Relaxed structures from a DFT study of these cases:
- H2O adsorbed on a full inhibitor layer of trimethoxy(propyl)silane (bound by Si(nPr)(OMe)3 + H* → SiC5H13O2* + CH4O; 1.8 per nm²) on TiN(111), with a full layer of O in the places of the next N, and H on one O in three
- the reaction C5H13O3Si* + H2O → C5H14O3Si + OH* at a full inhibitor layer of trimethoxy(propyl)silane (bound by Si(nPr)(OMe)3 + H* → SiC5H13O2* + CH4O; 1.8 per nm²) on TiN(111), with a full layer of O in the places of the next N, and H on one O in three
- the reaction C5H13O2Si* + H2O → C5H14O3Si + H* at a full inhibitor layer of trimethoxy(propyl)silane (bound by Si(nPr)(OMe)3 + H* → SiC5H13O2* + CH4O; 1.8 per nm²) on TiN(111), with a full layer of O in the places of the next N, and H on one O in three

They can include metastable forms and reference structures, such as a clean host or a free molecule. Learned potentials proposed many of the starting structures, and made any amorphous part.

A slab (C15H45N63O49Si3Ti84), relaxed in r2SCAN+rVV10 with the first 84 atoms held:
259
Lattice="13.6884 0 0 -6.8442 11.8545 0 0 0 30" pbc="T T F"
O 4.563 0 6
O 1.629 0.565 6
O 12.385 1.129 6
O 9.452 1.694 6
O 6.518 2.258 6
O 3.585 2.823 6
O 0.652 3.387 6
O -2.281 3.952 6
O 8.474 4.516 6
O 5.541 5.081 6
O 2.607 5.645 6
O -0.326 6.21 6
O -3.259 6.774 6
O 7.496 7.339 6
O 4.563 7.903 6
O 1.63 8.467 6
O -1.304 9.032 6
O -4.237 9.597 6
O 6.518 10.161 6
O 3.585 10.726 6
O 0.652 11.29 6
Ti 9.126 0 6.95
Ti 6.192 0.565 6.95
Ti 3.259 1.129 6.95
Ti 0.326 1.694 6.95
Ti 11.081 2.258 6.95
Ti 8.148 2.823 6.95
Ti 5.215 3.387 6.95
Ti 2.281 3.952 6.95
Ti -0.652 4.516 6.95
Ti 10.103 5.081 6.95
Ti 7.17 5.645 6.95
Ti 4.237 6.21 6.95
Ti 1.304 6.774 6.95
Ti -1.63 7.339 6.95
Ti -4.563 7.903 6.95
Ti 6.192 8.467 6.95
Ti 3.259 9.032 6.95
Ti 0.326 9.597 6.95
Ti -2.607 10.161 6.95
Ti -5.541 10.726 6.95
Ti 5.215 11.29 6.95
N 0 0 8.169
N 10.755 0.565 8.169
N 7.822 1.129 8.169
N 4.889 1.694 8.169
N 1.956 2.258 8.169
N -0.978 2.823 8.169
N 9.777 3.387 8.169
N 6.844 3.952 8.169
N 3.911 4.516 8.169
N 0.978 5.081 8.169
N -1.956 5.645 8.169
N 8.8 6.21 8.169
N 5.866 6.774 8.169
N 2.933 7.339 8.169
N 0 7.903 8.169
N -2.933 8.467 8.169
N 7.822 9.032 8.169
N 4.889 9.597 8.169
N 1.956 10.161 8.169
N -0.978 10.726 8.169
N -3.911 11.29 8.169
Ti 4.563 0 9.389
Ti 1.629 0.565 9.389
Ti 12.385 1.129 9.389
Ti 9.452 1.694 9.389
Ti 6.518 2.258 9.389
Ti 3.585 2.823 9.389
Ti 0.652 3.387 9.389
Ti -2.281 3.952 9.389
Ti 8.474 4.516 9.389
Ti 5.541 5.081 9.389
Ti 2.607 5.645 9.389
Ti -0.326 6.21 9.389
Ti -3.259 6.774 9.389
Ti 7.496 7.339 9.389
Ti 4.563 7.903 9.389
Ti 1.63 8.467 9.389
Ti -1.304 9.032 9.389
Ti -4.237 9.597 9.389
Ti 6.518 10.161 9.389
Ti 3.585 10.726 9.389
Ti 0.652 11.29 9.389
N 6.2 0.565 10.609
N 3.266 1.124 10.614
N 0.32 1.697 10.614
N 11.082 2.255 10.613
N 8.147 2.823 10.615
N 5.216 3.392 10.612
N 2.284 3.946 10.612
N -0.649 4.519 10.609
N 10.108 5.079 10.616
N 7.174 5.65 10.612
N 4.241 6.209 10.615
N 1.309 6.778 10.618
N -1.628 7.337 10.614
N 9.124 7.896 10.613
N 6.196 8.47 10.613
N 3.269 9.03 10.615
N 0.327 9.596 10.607
N -2.605 10.156 10.607
N -5.54 10.728 10.618
N 5.215 11.289 10.613
N 2.283 11.847 10.609
Ti 0 -0.001 11.834
Ti 10.744 0.571 11.838
Ti 7.843 1.123 11.834
Ti 4.906 1.689 11.828
Ti 1.957 2.239 11.819
Ti -0.988 2.837 11.84
Ti 9.777 3.386 11.832
Ti 6.857 3.959 11.838
Ti 0.993 5.082 11.822
Ti -1.948 5.64 11.85
Ti 5.876 6.786 11.849
Ti 2.941 7.339 11.835
Ti 0.005 7.907 11.834
Ti -2.938 8.47 11.843
Ti 7.837 9.026 11.826
Ti 1.954 10.14 11.836
Ti -0.972 10.729 11.834
Ti 3.907 4.522 11.858
Ti 8.805 6.201 11.861
Ti 4.907 9.591 11.861
Ti -3.902 11.276 11.851
N 4.554 0.004 13.058
N 1.629 0.575 13.064
N 12.399 1.114 13.066
N 9.456 1.697 13.07
N 6.514 2.256 13.058
N 3.59 2.83 13.06
N 0.657 3.385 13.066
N -2.273 3.943 13.065
N 8.478 4.528 13.072
N 5.539 5.068 13.059
N 2.615 5.64 13.065
N -0.329 6.198 13.063
N -3.264 6.766 13.058
N 7.495 7.347 13.083
N 4.554 7.895 13.078
N 1.638 8.46 13.069
N -1.286 9.01 13.059
N -4.237 9.607 13.058
N 6.515 10.153 13.071
N 3.606 10.723 13.056
N 0.657 11.305 13.057
Ti 11.119 2.214 14.234
Ti 8.118 2.852 14.183
Ti 10.161 5.067 14.22
Ti 1.296 6.722 14.185
Ti -4.519 7.941 14.198
Ti 0.349 9.653 14.233
Ti -2.557 10.124 14.211
Ti -5.579 10.76 14.191
Ti 2.325 11.806 14.234
Ti 6.124 0.533 14.257
Ti 3.28 1.206 14.253
Ti 0.333 1.689 14.322
Ti 5.214 3.395 14.326
Ti 2.267 3.958 14.298
Ti -0.649 4.513 14.316
Ti 7.101 5.621 14.258
Ti 4.282 6.18 14.257
Ti -1.707 7.317 14.274
Ti 6.137 8.438 14.27
Ti 3.268 9.084 14.259
Ti 5.212 11.291 14.337
O -0.969 2.821 15.246
O 3.91 4.501 15.25
O 0.009 0 15.274
O 10.754 0.556 15.267
O 7.822 1.116 15.339
O 4.907 1.698 15.262
O 1.958 2.254 15.261
O 6.854 3.935 15.26
O 0.979 5.078 15.258
O -1.943 5.639 15.281
O 8.809 6.207 15.332
O 5.883 6.774 15.295
O -0.014 7.905 15.332
O -2.93 8.476 15.289
O 4.902 9.6 15.268
O 1.95 10.148 15.254
O -0.964 10.722 15.264
O -3.886 11.299 15.32
O 9.757 3.361 15.512
O 2.899 7.335 15.515
O 7.86 9.05 15.524
H 8.039 1.277 16.289
H 8.804 6.401 16.296
H 0.207 7.783 16.293
H -4.013 11.048 16.271
H -2.097 8.988 17.12
H -1.118 10.112 17.066
H 11.946 1.446 17.243
Si 9.693 3.367 17.173
Si 2.822 7.335 17.182
Si 8.04 9.047 17.171
H -1.691 4.064 17.332
H 2.238 4.45 17.307
H 4.566 5.658 17.303
H 3.444 10.669 17.329
O 8.856 1.98 17.545
H 6.986 5.5 17.489
O 1.197 7.321 17.507
O -4.564 10.243 17.524
H 0.366 2.699 17.64
H 4.334 3.168 17.611
O 8.734 7.605 17.552
H 5.648 8.85 17.629
O 8.842 4.63 17.75
O -1.486 9.47 17.697
O 3.451 8.671 17.847
H 1.868 10.03 17.841
H 6.934 3.775 17.859
C 3.717 5.905 17.949
H -3.057 6.887 17.906
C 11.368 3.418 17.954
C 2.946 9.987 18.02
C 12.054 2.055 18.143
C 7.456 4.709 18.075
C 2.865 4.648 18.179
C 6.505 9.276 18.153
H 6.289 10.352 18.221
H 2.618 0.19 18.437
C -3.857 7.399 18.446
C -0.153 2.204 18.465
C 3.711 3.417 18.473
H 0.317 1.23 18.615
H 3.079 2.551 18.688
C -4.424 11.009 18.72
C 0.7 7.289 18.85
H -3.475 8.346 18.826
H 11.552 1.505 18.947
C 8.56 1.619 18.893
H 11.273 3.93 18.919
H 4.148 6.251 18.897
H 7.504 1.353 18.961
H 2.174 4.826 19.011
H 0.236 6.317 19.031
H -0.039 8.082 18.954
H 3.158 10.29 19.049
H 7.363 4.948 19.138
H 9.17 0.763 19.182
H 4.365 3.582 19.336
H 9.5 6.767 19.27
H -3.577 10.628 19.292
H -5.335 10.975 19.319
H 0.001 2.8 19.37
H 6.684 7.56 19.439
H 8.757 2.447 19.581
H 1.51 7.438 19.571
C 6.629 8.647 19.552
H 4.528 8.666 20.05
H 7.572 8.938 20.031
C 5.472 9.008 20.475
H 5.406 10.092 20.608
H 5.593 8.557 21.462

A slab (C15H43N63O48Si3Ti84), relaxed in r2SCAN+rVV10 with the first 84 atoms held:
256
Lattice="13.6884 0 0 -6.8442 11.8545 0 0 0 30" pbc="T T F"
O 4.563 0 6
O 1.629 0.565 6
O 12.385 1.129 6
O 9.452 1.694 6
O 6.518 2.258 6
O 3.585 2.823 6
O 0.652 3.387 6
O -2.281 3.952 6
O 8.474 4.516 6
O 5.541 5.081 6
O 2.607 5.645 6
O -0.326 6.21 6
O -3.259 6.774 6
O 7.496 7.339 6
O 4.563 7.903 6
O 1.63 8.467 6
O -1.304 9.032 6
O -4.237 9.597 6
O 6.518 10.161 6
O 3.585 10.726 6
O 0.652 11.29 6
Ti 9.126 0 6.95
Ti 6.192 0.565 6.95
Ti 3.259 1.129 6.95
Ti 0.326 1.694 6.95
Ti 11.081 2.258 6.95
Ti 8.148 2.823 6.95
Ti 5.215 3.387 6.95
Ti 2.281 3.952 6.95
Ti -0.652 4.516 6.95
Ti 10.103 5.081 6.95
Ti 7.17 5.645 6.95
Ti 4.237 6.21 6.95
Ti 1.304 6.774 6.95
Ti -1.63 7.339 6.95
Ti -4.563 7.903 6.95
Ti 6.192 8.467 6.95
Ti 3.259 9.032 6.95
Ti 0.326 9.597 6.95
Ti -2.607 10.161 6.95
Ti -5.541 10.726 6.95
Ti 5.215 11.29 6.95
N 0 0 8.169
N 10.755 0.565 8.169
N 7.822 1.129 8.169
N 4.889 1.694 8.169
N 1.956 2.258 8.169
N -0.978 2.823 8.169
N 9.777 3.387 8.169
N 6.844 3.952 8.169
N 3.911 4.516 8.169
N 0.978 5.081 8.169
N -1.956 5.645 8.169
N 8.8 6.21 8.169
N 5.866 6.774 8.169
N 2.933 7.339 8.169
N 0 7.903 8.169
N -2.933 8.467 8.169
N 7.822 9.032 8.169
N 4.889 9.597 8.169
N 1.956 10.161 8.169
N -0.978 10.726 8.169
N -3.911 11.29 8.169
Ti 4.563 0 9.389
Ti 1.629 0.565 9.389
Ti 12.385 1.129 9.389
Ti 9.452 1.694 9.389
Ti 6.518 2.258 9.389
Ti 3.585 2.823 9.389
Ti 0.652 3.387 9.389
Ti -2.281 3.952 9.389
Ti 8.474 4.516 9.389
Ti 5.541 5.081 9.389
Ti 2.607 5.645 9.389
Ti -0.326 6.21 9.389
Ti -3.259 6.774 9.389
Ti 7.496 7.339 9.389
Ti 4.563 7.903 9.389
Ti 1.63 8.467 9.389
Ti -1.304 9.032 9.389
Ti -4.237 9.597 9.389
Ti 6.518 10.161 9.389
Ti 3.585 10.726 9.389
Ti 0.652 11.29 9.389
N 6.2 0.565 10.61
N 3.267 1.124 10.614
N 0.321 1.697 10.613
N 11.082 2.255 10.613
N 8.147 2.822 10.616
N 5.216 3.392 10.612
N 2.285 3.945 10.612
N -0.648 4.518 10.608
N 10.108 5.078 10.616
N 7.174 5.65 10.612
N 4.241 6.208 10.615
N 1.309 6.778 10.618
N -1.627 7.338 10.613
N 9.124 7.896 10.612
N 6.194 8.469 10.611
N 3.268 9.03 10.615
N 0.327 9.597 10.608
N -2.605 10.157 10.607
N -5.54 10.728 10.618
N 5.214 11.29 10.613
N 2.282 11.847 10.61
Ti 0 0 11.833
Ti 10.743 0.572 11.84
Ti 7.843 1.123 11.837
Ti 4.907 1.691 11.829
Ti 1.957 2.238 11.82
Ti -0.988 2.835 11.841
Ti 9.777 3.387 11.834
Ti 6.857 3.958 11.839
Ti 0.994 5.081 11.823
Ti -1.946 5.64 11.846
Ti 2.942 7.339 11.834
Ti 0.006 7.906 11.832
Ti -2.938 8.47 11.84
Ti 7.835 9.024 11.823
Ti 1.954 10.14 11.837
Ti -0.972 10.731 11.836
Ti -3.903 11.278 11.849
Ti 3.906 4.521 11.859
Ti 8.804 6.199 11.858
Ti 5.877 6.786 11.851
Ti 4.905 9.592 11.86
N 4.554 0.001 13.061
N 1.63 0.575 13.062
N 12.398 1.114 13.066
N 9.456 1.699 13.073
N 6.513 2.255 13.061
N 3.591 2.83 13.061
N 0.658 3.384 13.067
N -2.271 3.942 13.065
N 8.477 4.53 13.073
N 5.54 5.069 13.062
N 2.615 5.639 13.064
N -0.329 6.198 13.061
N -3.263 6.768 13.052
N 7.494 7.345 13.082
N 4.551 7.895 13.076
N 1.636 8.461 13.07
N -1.284 9.011 13.06
N -4.233 9.609 13.055
N 6.513 10.153 13.067
N 3.604 10.725 13.057
N 0.657 11.305 13.062
Ti 3.282 1.204 14.25
Ti 11.121 2.211 14.236
Ti 8.116 2.854 14.184
Ti 10.164 5.071 14.211
Ti 1.297 6.72 14.179
Ti -4.524 7.942 14.19
Ti 0.344 9.659 14.244
Ti -2.548 10.118 14.227
Ti -5.579 10.758 14.183
Ti 2.326 11.809 14.239
Ti 6.122 0.53 14.264
Ti 0.334 1.689 14.318
Ti 5.215 3.395 14.328
Ti 2.267 3.955 14.299
Ti -0.648 4.511 14.317
Ti 7.101 5.622 14.262
Ti 4.279 6.18 14.256
Ti -1.709 7.317 14.271
Ti 6.133 8.438 14.265
Ti 3.27 9.085 14.257
Ti 5.211 11.293 14.336
O -0.966 2.818 15.246
O 10.756 0.559 15.275
O 7.823 1.12 15.346
O 4.906 1.699 15.264
O 1.958 2.248 15.266
O 6.855 3.939 15.268
O 3.909 4.502 15.253
O 0.979 5.08 15.259
O -1.942 5.641 15.28
O 8.818 6.217 15.342
O 5.88 6.774 15.293
O -0.016 7.899 15.335
O -2.935 8.477 15.259
O 4.902 9.6 15.269
O 1.952 10.147 15.254
O -0.969 10.716 15.258
O -3.886 11.289 15.336
O -6.832 11.85 15.274
O 9.756 3.378 15.508
O 2.893 7.341 15.524
O 7.845 9.051 15.496
H 8.02 1.3 16.294
H 8.903 6.371 16.304
H 0.221 7.735 16.283
H -4.006 11.088 16.29
Si 8.009 9.081 17.148
Si 9.714 3.406 17.165
Si 2.814 7.347 17.186
H 2.292 4.435 17.313
H 4.586 5.705 17.295
H -1.707 4.176 17.369
H 3.417 10.701 17.394
H 1.589 0.621 17.454
H 7.127 5.652 17.463
O 1.182 7.279 17.513
O 8.963 7.812 17.549
O 8.811 2.069 17.562
H 11.901 2.456 17.588
H 4.441 3.227 17.591
H -2.713 8.298 17.64
O -4.863 10.447 17.605
H 5.88 8.071 17.712
H 1.805 10.057 17.721
O 8.949 4.716 17.766
H 5.774 9.793 17.836
C 11.413 3.392 17.883
H 7.005 3.948 17.899
C 3.737 5.93 17.949
O 3.383 8.696 17.875
C 2.855 10.004 18.02
C 7.564 4.867 18.081
C 6.428 8.948 18.069
C -5.457 11.644 18.132
C 2.922 4.647 18.18
H -6.538 11.542 18.233
C -3.488 7.844 18.259
C 3.813 3.444 18.459
H -3.221 6.81 18.482
H 3.22 2.55 18.667
C 0.692 7.35 18.849
H 7.538 1.23 18.931
C 8.519 1.706 18.909
H 4.169 6.277 18.896
H -0.22 6.754 18.91
H 2.236 4.799 19.021
H 7.481 5.153 19.132
H 0.466 8.386 19.116
H 2.952 10.291 19.071
H -5.009 11.845 19.107
H -3.595 8.404 19.191
H 9.27 1.003 19.276
H 4.465 3.626 19.319
H -0.145 4.355 19.322
C 11.517 3.598 19.398
H -0.246 2.631 19.637
H 8.498 2.582 19.563
H 1.421 6.953 19.561
C 6.692 8.839 19.58
H 11.042 4.545 19.675
H 7.168 7.875 19.787
H 10.968 2.816 19.933
C -0.717 3.593 19.856
H 7.416 9.6 19.897
H 4.678 8.254 20.133
H 4.992 9.977 20.284
C 5.432 8.986 20.424
H -0.623 3.781 20.928
H 5.648 8.862 21.488

A slab (C10H31N63O46Si2Ti84), relaxed in r2SCAN+rVV10 with the first 84 atoms held:
236
Lattice="13.6884 0 0 -6.8442 11.8545 0 0 0 30" pbc="T T F"
O 4.563 0 6
O 1.629 0.565 6
O 12.385 1.129 6
O 9.452 1.694 6
O 6.518 2.258 6
O 3.585 2.823 6
O 0.652 3.387 6
O -2.281 3.952 6
O 8.474 4.516 6
O 5.541 5.081 6
O 2.607 5.645 6
O -0.326 6.21 6
O -3.259 6.774 6
O 7.496 7.339 6
O 4.563 7.903 6
O 1.63 8.467 6
O -1.304 9.032 6
O -4.237 9.597 6
O 6.518 10.161 6
O 3.585 10.726 6
O 0.652 11.29 6
Ti 9.126 0 6.95
Ti 6.192 0.565 6.95
Ti 3.259 1.129 6.95
Ti 0.326 1.694 6.95
Ti 11.081 2.258 6.95
Ti 8.148 2.823 6.95
Ti 5.215 3.387 6.95
Ti 2.281 3.952 6.95
Ti -0.652 4.516 6.95
Ti 10.103 5.081 6.95
Ti 7.17 5.645 6.95
Ti 4.237 6.21 6.95
Ti 1.304 6.774 6.95
Ti -1.63 7.339 6.95
Ti -4.563 7.903 6.95
Ti 6.192 8.467 6.95
Ti 3.259 9.032 6.95
Ti 0.326 9.597 6.95
Ti -2.607 10.161 6.95
Ti -5.541 10.726 6.95
Ti 5.215 11.29 6.95
N 0 0 8.169
N 10.755 0.565 8.169
N 7.822 1.129 8.169
N 4.889 1.694 8.169
N 1.956 2.258 8.169
N -0.978 2.823 8.169
N 9.777 3.387 8.169
N 6.844 3.952 8.169
N 3.911 4.516 8.169
N 0.978 5.081 8.169
N -1.956 5.645 8.169
N 8.8 6.21 8.169
N 5.866 6.774 8.169
N 2.933 7.339 8.169
N 0 7.903 8.169
N -2.933 8.467 8.169
N 7.822 9.032 8.169
N 4.889 9.597 8.169
N 1.956 10.161 8.169
N -0.978 10.726 8.169
N -3.911 11.29 8.169
Ti 4.563 0 9.389
Ti 1.629 0.565 9.389
Ti 12.385 1.129 9.389
Ti 9.452 1.694 9.389
Ti 6.518 2.258 9.389
Ti 3.585 2.823 9.389
Ti 0.652 3.387 9.389
Ti -2.281 3.952 9.389
Ti 8.474 4.516 9.389
Ti 5.541 5.081 9.389
Ti 2.607 5.645 9.389
Ti -0.326 6.21 9.389
Ti -3.259 6.774 9.389
Ti 7.496 7.339 9.389
Ti 4.563 7.903 9.389
Ti 1.63 8.467 9.389
Ti -1.304 9.032 9.389
Ti -4.237 9.597 9.389
Ti 6.518 10.161 9.389
Ti 3.585 10.726 9.389
Ti 0.652 11.29 9.389
N 6.2 0.566 10.609
N 3.267 1.125 10.614
N 0.322 1.697 10.612
N 11.081 2.255 10.614
N 8.147 2.822 10.618
N 5.216 3.392 10.612
N 2.285 3.945 10.613
N -0.648 4.518 10.609
N 10.108 5.077 10.616
N 7.173 5.648 10.614
N 4.242 6.208 10.615
N 1.309 6.777 10.618
N -1.625 7.339 10.611
N 9.122 7.896 10.612
N 6.193 8.469 10.611
N 3.268 9.03 10.615
N 0.328 9.597 10.606
N -2.605 10.156 10.606
N -5.54 10.728 10.618
N 5.214 11.289 10.613
N 2.282 11.848 10.611
Ti 13.686 0.003 11.838
Ti 10.743 0.573 11.843
Ti 7.842 1.123 11.835
Ti 4.908 1.691 11.831
Ti 1.957 2.236 11.822
Ti -0.984 2.834 11.837
Ti 9.774 3.384 11.84
Ti 6.856 3.956 11.842
Ti 0.993 5.081 11.824
Ti -1.946 5.644 11.842
Ti 2.942 7.338 11.833
Ti 0.009 7.909 11.831
Ti -2.94 8.465 11.842
Ti 7.833 9.027 11.82
Ti 1.952 10.14 11.838
Ti -0.972 10.73 11.832
Ti -3.901 11.28 11.844
Ti 3.904 4.522 11.859
Ti 8.805 6.198 11.857
Ti 5.877 6.786 11.85
Ti 4.905 9.591 11.86
N -3.258 6.774 13.043
N 1.631 0.573 13.063
N 12.404 1.11 13.065
N 9.452 1.699 13.081
N 6.513 2.258 13.063
N 3.59 2.83 13.062
N 0.655 3.385 13.07
N -2.27 3.945 13.068
N 8.474 4.528 13.08
N 5.54 5.068 13.064
N 2.615 5.639 13.063
N -0.329 6.197 13.061
N 7.493 7.343 13.081
N 4.55 7.895 13.077
N 1.637 8.462 13.07
N -1.283 9.014 13.057
N -4.233 9.61 13.054
N 6.514 10.15 13.067
N 3.603 10.724 13.058
N 0.66 11.304 13.061
N -2.297 11.853 13.056
Ti 6.118 0.53 14.237
Ti 11.135 2.198 14.233
Ti 8.108 2.86 14.197
Ti 10.169 5.094 14.205
Ti 1.299 6.722 14.176
Ti -4.523 7.934 14.18
Ti 0.343 9.66 14.245
Ti -2.545 10.118 14.228
Ti -5.578 10.757 14.184
Ti 2.336 11.807 14.241
Ti 3.28 1.206 14.254
Ti 0.332 1.69 14.318
Ti 5.211 3.393 14.331
Ti 2.267 3.954 14.298
Ti -0.65 4.509 14.334
Ti 7.099 5.618 14.274
Ti 4.278 6.18 14.256
Ti -1.706 7.322 14.266
Ti 6.131 8.438 14.265
Ti 3.267 9.084 14.26
Ti 5.222 11.289 14.333
O 10.758 0.554 15.274
O 4.908 1.693 15.261
O 1.959 2.248 15.266
O -0.972 2.822 15.26
O 6.85 3.941 15.278
O 3.907 4.503 15.25
O 0.978 5.083 15.257
O -1.94 5.647 15.281
O 5.878 6.777 15.289
O -0.015 7.902 15.331
O -2.939 8.476 15.256
O 4.901 9.597 15.27
O 1.949 10.148 15.259
O -0.969 10.721 15.257
O -3.885 11.288 15.335
O -6.827 11.846 15.275
O 7.816 1.121 15.386
O 9.792 3.38 15.392
O 8.814 6.207 15.364
O 2.896 7.337 15.521
O 7.853 9.042 15.494
H 7.751 1.1 16.345
H 8.844 6.501 16.301
H 0.232 7.74 16.278
H -4 11.08 16.288
H 9.845 3.404 16.352
Si 8.027 9.05 17.145
Si 2.822 7.327 17.185
H 2.245 4.432 17.287
H 4.571 5.657 17.317
H 1.476 0.539 17.45
H 3.429 10.654 17.362
O 1.187 7.308 17.5
O 8.97 7.756 17.528
H 4.378 3.194 17.589
H -2.796 7.03 17.566
O -4.824 10.397 17.607
H 5.879 8.071 17.693
H 1.838 10.014 17.802
O 3.422 8.659 17.88
H 5.828 9.79 17.873
C 3.711 5.894 17.951
H -2.943 8.736 18.02
C 2.905 9.971 18.033
C -3.409 7.754 18.105
C 6.456 8.916 18.076
C 2.868 4.626 18.163
C -5.395 11.585 18.183
C 3.73 3.403 18.443
H -6.43 11.421 18.481
H 3.115 2.517 18.615
C 0.668 7.264 18.826
H 4.128 6.233 18.907
H 2.175 4.788 18.996
H 0.16 6.311 18.981
H -0.043 8.082 18.957
H 3.068 10.275 19.07
H -4.799 11.852 19.056
H -3.488 7.469 19.156
H 4.362 3.556 19.323
H 1.464 7.373 19.569
C 6.725 8.749 19.582
H 7.111 7.74 19.757
H 7.52 9.43 19.91
H 4.667 8.347 20.13
H 5.151 10.024 20.344
C 5.491 8.989 20.442
H 5.7 8.804 21.498

A molecule (C5H14O3Si), relaxed in r2SCAN+rVV10:
23
C5H14O3Si
O -2.12 1.05 -1.534
Si -1.062 0.229 -0.593
C 2.104 -0.315 0.5
C 1.688 -0.506 -0.953
C 0.59 0.465 -1.407
H 2.492 0.694 0.662
H 1.262 -0.453 1.182
H 2.887 -1.019 0.786
H 2.567 -0.386 -1.594
H 1.345 -1.534 -1.106
H 0.923 1.501 -1.263
H 0.419 0.36 -2.483
C -1.25 -2.24 0.528
O -1.528 -1.331 -0.526
H -0.225 -2.618 0.457
H -1.387 -1.769 1.503
H -1.936 -3.082 0.437
C -0.727 2.054 1.355
O -1.104 0.745 0.964
H 0.36 2.179 1.31
H -1.194 2.814 0.72
H -1.052 2.211 2.383
H -3.051 0.95 -1.327
